{"compound": "Sc1 Te2", "space_group": "C2/m, No. 12", "system": "W on the Sc site (W_Sc), 1-in-10 replacement", "method": "r2SCAN+SOC", "density of states within about 0.4 eV of the Fermi level [states/eV per atom]": 0.296}
{"compound": "Al3 As2 Ga2 N3", "space_group": "C2, No. 5", "method": "HSE06", "calculated band gap [eV]": 1.96}
{"compound": "Cu2 Hg1 S2 Si1 Te2", "space_group": "C2, No. 5", "system": "Ag on the Cu site (Ag_Cu), 1-in-8 replacement", "method": "M05", "calculated widest gap near the Fermi level [eV]": 2.000, "calculated gap between filled and empty levels [eV]": 2.000}
{"compound": "Fe2Co", "space_group": "P-6m2", "system": "(11-20) surface, 4.9 Å film", "method": "r2SCAN", "remark": "doubtful", "work function [eV]": 3.84}
{"compound": "Cu2 Ga1 Nb1", "space_group": "P4/mmm, No. 123", "method": "r2SCAN", "density of states within about 0.4 eV of the Fermi level [states/eV per atom]": 0.492}
{"compound": "V3Ir5", "space_group": "Amm2", "method": "r2SCAN", "density of states within about 0.4 eV of the Fermi level [states/eV per atom]": 0.789, "shear modulus (Hill average) [GPa]": 166.5, "Young's modulus (Hill average) [GPa]": 425.3, "Poisson's ratio (Hill average)": 0.278, "longitudinal speed of sound in a polycrystal [km/s]": 5.663, "transverse speed of sound in a polycrystal [km/s]": 3.143}
{"compound": "Mn4 Pb3 Sc4 Si1", "space_group": "I4mm, No. 107", "method": "MACE-MPA-0 (machine-learned potential)", "formation energy [eV/atom]": -0.20}
{"compound": "Bi9 Ca1 La2", "space_group": "P4/mmm, No. 123", "system": "neutral B interstitial (Bᵢ), 24 atoms/cell", "method": "HSE06", "density of states within about 0.4 eV of the Fermi level [states/eV per atom]": 0.415}
{"compound": "Al8 Cr1(001) surface", "space_group": "I4/mmm, No. 139", "system": "slab thickness = 3.9 Å", "method": "PBEsol", "magnetic moment [μB/atom]": 0.34}
{"compound": "Ge5 Sn3", "space_group": "Fmm2, No. 42", "system": "Si on the Ge site (Si_Ge) (site 2 of 3), 1-in-20 replacement", "method": "r2SCAN+SOC", "remark": "doubtful: it includes the strain energy of another functional's geometry", "substitution energy [eV]": 0.19}
{"compound": "MgAgF4", "space_group": "P21/c", "system": "neutral Ag vacancy, 24-atom cell, from the pure elements", "method": "r2SCAN+SOC", "remark": "doubtful: it includes the strain energy of another functional's geometry", "formation energy [eV]": 3.16}
{"compound": "In4SiGeO2", "space_group": "C2", "method": "OFR2", "remark": "doubtful: it includes the strain energy of another functional's geometry", "energy of mixing from In2GeO and In2SiO in the I-42d structure [meV/atom]": 0.499}
{"compound": "C15 ZrMo₂", "system": "Nb on the Zr site (Nb_Zr), 1-in-8 replacement", "method": "LAK", "density of states within about 0.4 eV of the Fermi level [states/eV per atom]": 0.527}
{"compound": "As2 Co1 Ir1 Ti2", "space_group": "P-4m2, No. 115", "method": "RPA@r2SCAN", "energy of mixing from TiIrAs and TiCoAs in the F-43m structure [meV/atom]": 26.53}
{"compound": "Fe3 Pd13", "space_group": "Amm2, No. 38", "system": "neutral missing Pd atom (v_Pd) (site 5 of 7), 32 atoms/cell", "method": "PBEsol", "density of states within about 0.4 eV of the Fermi level [states/eV per atom]": 0.967, "spin polarisation near the Fermi level [%]": -31.36, "net spin moment of the cell [μB]": 27.86, "largest spin moment on one atom [μB]": 3.333}
{"compound": "Au2 Y1", "space_group": "I4/mmm, No. 139", "system": "In on the Au site (In_Au), 1-in-18 replacement", "method": "PBEsol", "density of states within about 0.4 eV of the Fermi level [states/eV per atom]": 0.348}
{"compound": "orthorhombic copper cadmium germanium selenide", "method": "HISS", "calculated band gap [eV]": 1.45, "lab value": "band gap 1.2 eV (orthorhombic)"}
{"compound": "Al4 As3 Ga1 P2(11-20) surface", "space_group": "R3m, No. 160", "system": "slab thickness = 7.9 Å", "method": "HSE06", "calculated smallest direct gap [eV]": 2.136}
{"compound": "Cu1 La1 O3", "space_group": "Imma, No. 74", "system": "neutral O self-interstitial (Oᵢ), 40 atoms/cell", "method": "HSE12s", "density of states within about 0.4 eV of the Fermi level [states/eV per atom]": 0.233}
{"compound": "Cr1 P1 Ta1", "space_group": "P-62m, No. 189", "method": "PET-OMat-S (machine-learned potential)", "volume [Å³/atom]": 13.2}
{"compound": "Ga1 In3 Se3 Te1", "system": "2D slab", "method": "r2SCAN", "remark": "doubtful", "electron affinity [eV]": 4.42}
{"compound": "TlNi3O6", "space_group": "C2/m", "method": "r2SCAN", "lowest optical phonon at the zone centre (negative if imaginary) [cm⁻¹]": 32.16}
{"compound": "I1 Sc1 Te1", "space_group": "Pmmn, No. 59", "system": "2D slab, 1 ML", "method": "r2SCAN+rVV10", "calculated smallest direct gap [eV]": 1.116}
{"compound": "Li2 Se2 Si1 Te2 Zn1", "space_group": "C2, No. 5", "method": "PBEsol", "shear modulus (Hill average) [GPa]": 14.02, "Young's modulus (Hill average) [GPa]": 37.22, "Poisson's ratio (Hill average)": 0.328, "longitudinal speed of sound in a polycrystal [km/s]": 3.547, "transverse speed of sound in a polycrystal [km/s]": 1.796, "elastic Debye temperature [K]": 205.4}
{"compound": "Ge4 Sc1 Ti1(010) surface", "space_group": "Amm2, No. 38", "system": "slab thickness = 3.7 Å", "method": "r2SCAN", "work function [eV]": 4.58}
{"compound": "InCrS3", "system": "sheet", "method": "r2SCAN", "electron affinity [eV]": 4.97}
{"compound": "Hf1 Zn8 Zr3", "space_group": "P3m1, No. 156", "method": "r2SCAN", "lattice constant a [Å]": 5.214, "lattice constant c [Å]": 8.349}
{"compound": "Ag4 Pd1 Sn1(010) surface", "space_group": "C2/m, No. 12", "system": "slab thickness = 6.4 Å", "method": "PBEsol", "surface energy [J/m2]": 1.05}
{"compound": "Hf2 Sc7", "space_group": "P-31m, No. 162", "system": "neutral H interstitial (Hᵢ), Sc-rich limit, 27-atom supercell", "method": "PBEsol", "formation energy [eV]": -0.93}
{"compound": "AgZn2Ga", "space_group": "P4/mmm", "system": "Cu substituting for Zn, 1 in 16", "method": "PBEsol", "remark": "doubtful: the k-mesh, or the interpolation on it, may be too coarse", "density of states within about 0.4 eV of the Fermi level [states/eV per atom]": 0.251}
{"compound": "Al2 Co1 Pt1", "space_group": "P4/mmm, No. 123", "method": "HSE06", "calculated band gap [eV]": 0.00}
{"compound": "La2 Mg1(110) surface", "space_group": "P4/mmm, No. 123", "system": "slab thickness = 10.6 Å", "method": "HSE06", "remark": "doubtful: it includes the strain energy of another functional's geometry", "surface energy [J/m2]": 0.77}